First-principles data

crystal & symmetry & theory & largest absolute integrated magnetization in any Fe atomic sphere [Bohr magnetons] \\
\hline
Cu2FeScO4 & P-3m1 & DFT-HSE06 & 4.07 \\